hexagonal TiZnAl (#187)
functional: DFT (r2SCAN)
Bader partial charge averaged over Ti sites: 1.08 e
Bader partial charge averaged over Zn sites: -1.53 e
Bader partial charge averaged over Al sites: 0.45 e

C7H14ClNS2Sn (P-1)
functional: r²SCAN+rVV10
effective hole mass 4° away from the [110] direction: 8.7 m_e
effective hole mass 28° away from the [1−10] direction: 25 m_e

tetragonal TiCoNi2 (#123)
functional: DFT (r2SCAN)
reflectance at a wavelength of 450 nm: 65 %
reflectance at a wavelength of 550 nm: 70 %
reflectance at a wavelength of 633 nm: 69 %
reflectance at a wavelength of 650 nm: 69 %

monoclinic V6P2N (#12)
functional: DFT (r2SCAN)
reflectance at a wavelength of 450 nm: 55 %
reflectance at a wavelength of 550 nm: 56 %
reflectance at a wavelength of 633 nm: 59 %
reflectance at a wavelength of 650 nm: 59 %